Calculated properties

Q: What does r2SCAN meta-GGA give for monoclinic Ca2Zn3In in Cm, no. 8?
A: The shortest nearest-neighbor distance is 2.614 Å.